Calculations on an interfacial Si dangling bond (C₃ back-bonds) at nitrided SiO2 on polar 4H-SiC (0.7 Å into the 4H-SiC from interface 1, the Si face, (0001), of 4H-SiC against nitrided SiO2, total charge 0, reaction: Si• + NH3 → Si-NH2 + H) with r2SCAN+rVV10 (remark: one path at one site in one model; the bonds that change differ from those named; not checked against measurements) yield an energy of the transition state relative to the neutral dangling bond alone and NH3 in the gas of 0.41 eV and an energy of the final state relative to the neutral dangling bond alone and NH3 in the gas of 0.11 eV.